| Formula | Space group | Functional | L* (CIELAB colour) | CIE 1976 a* coordinate | CIE 1976 b* coordinate | C* |
|---|---|---|---|---|---|---|
| CoPtCu | P4/nmm, No. 129 | r2SCAN meta-GGA | 86 | -1 | 4 | 4 |